compound  space group  method  ΔE$_{f}$ [eV per atom]
SnZn$_{2}$Sb$_{2}$Te  #160  r²SCAN+rVV10  -0.2
PtNi$_{2}$CuO$_{5}$  #74  r²SCAN+U  -0.9
Ca$_{4}$P$_{2}$Te  #122  r²SCAN  -1.5
V$_{2}$ZrO$_{6}$  #60  r²SCAN+U  -2.9